Relaxed structures from a DFT study of the gas-phase protolysis SiH2Cl2 + CH3SH → SiHCl2SCH3 + H2

They can include metastable forms and fragments. Learned potentials proposed many of the starting structures.

A free molecule (1 C, 2 Cl, 4 H, 1 S and 1 Si atoms, singlet), relaxed in ωB97X-D3(BJ):
9
pbc="F F F"
C -0.857 -0.291 1.222
H -1.045 -0.433 2.294
H -1.47 0.542 0.855
H -1.113 -1.214 0.685
S 0.911 0.084 1.048
Si 1.006 0.304 -1.029
H 2.391 0.624 -1.409
Cl 0.416 -1.404 -1.985
Cl -0.239 1.789 -1.68
